Computed values

compound, system, method, remark, result
MgO, "fluorine-for-oxygen substitution, charge +1, defect conc. 1E20 cm-3, w/o free-carrier scattering", r²SCAN + T-matrix and Boltzmann transport, this method missed its lab check on dopants that give free carriers, mean phonon-defect scattering rate τ⁻¹ at 2 THz from the mass perturbation VM alone 0.0013 ns⁻¹; mean phonon-defect scattering rate τ⁻¹ at 3 THz from the mass perturbation VM alone 0.0062 ns⁻¹; mean phonon-defect scattering rate τ⁻¹ at 4 THz from the mass perturbation VM alone 0.019 ns⁻¹; mean phonon-defect scattering rate τ⁻¹ at 6 THz from the mass perturbation VM alone 0.090 ns⁻¹; mean phonon-defect scattering rate τ⁻¹ at 8 THz from the mass perturbation VM alone 0.15 ns⁻¹; mean phonon-defect scattering rate τ⁻¹ at 12 THz from the mass perturbation VM alone 12 ns⁻¹
non-crystalline In–Ga–Zn oxide with [In]:[Ga]:[Zn] = 1:1:2, "O atom (bonded to 1 In, 1 Ga and 1 Zn; 2.93 Å from the defect) at interstitial H (charge -1; as H on metal; nearest metals Zn at 1.8 Å, In at 1.9 Å, Zn at 2.9 Å, Ga at 3.0 Å and Zn at 3.2 Å)", LAK on r²SCAN geometries, such values missed their lab check; a learned potential made the glass; usually not the lowest form at this charge, ¹⁷O quadrupole coupling C_Q (eQV_zz/h) 4.87 MHz
clean W(110), "reaction [C4H10O3P]H* + HfCp(NMe2)3 → [C4H10O3P]Hf(C5H5)(NMe2)2* + HNMe2 (HfCp(NMe2)3 = (cyclopentadienyl)tris(dimethylamido)hafnium) at a full inhibitor layer of butylphosphonic acid (bound by BuPO3H2 → PC4H10O3* + ½ H2; 5.4 per nm²), less one molecule per cell,, supercell area of 1.48 nm²", r²SCAN+rVV10, not checked against measurements; a higher saddle may lie on the way; an unconfirmed saddle; the reference layer relaxed to a lower form, transition-state energy referenced to the reactants at infinite separation 0.81 eV; reaction barrier from the adsorbed state 1.44 eV
the aqueous oxidation of the Ge-H bond of GeH(GeH3)2-H (a cluster model of germanium) by H2O2 with F⁻, "3 further explicit waters, etchant at 1 mol/L, its parts already together, one-step oxidation", ωB97M-V/SMD//B3LYP-D4, "this method missed its lab check; probably too high, as this functional overestimates saddles with a long O-O bond", "Gibbs energy of the transition state relative to the separated reactants (Ge-O forms, H-O forms, Ge-H breaks, O-O breaks and H transfer, 25 °C) 161.1 kJ/mol"